Calculated properties

GGA-PBEsol gives Au7Si (Fm-3m, cubic) a N(E) within ~0.2 eV of EF of 0.297 states/eV per atom, a G_VRH of 17.36 GPa, an E_VRH of 50.30 GPa, a single-crystal elastic constant C11 of 177.0 GPa, a single-crystal elastic constant C12 of 155.3 GPa and a single-crystal elastic constant C44 of 23.85 GPa.
optB86b-vdW predicts that Ti4Zn (I4/mmm, tetragonal) has a N(E) within ~0.2 eV of EF of 1.331 states/eV per atom.
r2SCAN+D3(BJ) predicts that 1T-tantalum(IV) selenide (-2% uniaxial strain parallel to [1-100]) has a N(E) within ~0.2 eV of EF of 0.490 states/eV per atom, a mean carrier speed at the Fermi energy of 5.489 10⁵ m/s, an elastic strain energy of 3.935 meV atom⁻¹ and a stress along the uniaxial loading direction (positive for tension) of -2.915 GPa.
GGA-PBEsol predicts that PtAgCu3 (R3m, rhombohedral) (at the lattice parameters of NiAgCu3) has a N(E) within ~0.2 eV of EF of 0.309 states/eV per atom.
r²SCAN gives CaPtGaAl2 (I4mm, tetragonal) a N(E) within ~0.2 eV of EF of 0.376 states/eV per atom, a polarization-averaged intraband plasma energy of 5.842 eV, an unscreened plasma energy in the basal plane of 5.724 eV, an unscreened plasma frequency along c of 6.071 eV, an orientationally averaged ρλ figure of merit of 12.01 10⁻¹⁶ Ω m² and a product of resistivity and electron mean free path in the ab plane of 11.87 10⁻¹⁶ Ω m².
DFT-LDA predicts that YNiSiN (P4/nmm) (on the lattice of LaNiSiN) has a N(E) within ~0.2 eV of EF of 0.422 states/eV per atom.
GGA-PBEsol predicts that Rh5Pb3 (Cmmm) has a N(E) within ~0.2 eV of EF of 0.608 states/eV per atom, a G_VRH of 61.01 GPa, an E_VRH of 163.7 GPa, a ν (Hill average) of 0.342, a longitudinal wave speed cL in a polycrystal of 4.255 km/s and a shear sound speed (polycrystalline) of 2.087 km/s.
GGA-PBEsol predicts that TiMo2Mn (F-43m) has a N(E) within ~0.2 eV of EF of 0.712 states/eV per atom, a mean carrier speed at the Fermi energy of 4.107 10⁵ m/s, a G_VRH of 99.53 GPa, an E_VRH of 262.1 GPa, a single-crystal elastic constant C11 of 424.2 GPa and a single-crystal elastic constant C12 of 145.3 GPa.